At the HSE06 ΔSCF on r2SCAN+rVV10 geometries level, a surface Hf atom (bonded to 7 O; 2.6 Å below the adsorbate-free surface's top heavy atom) beside intact adsorbed Sn(NMe2)4 on a-HfO$_{2}$ with OH coverage of 6.7 nm⁻² (coverage 0.84 per nm²) (remark: its lab check passed, but had no case like this; one small patch, and a learned potential made the glass; at best metastable, as a reacted form is lower; a bond of the surface opens; less sure for a transition metal in a compound) shows a core-level Hf 4f7/2 binding-energy shift (relative to the substrate's own line) of 0.63 eV.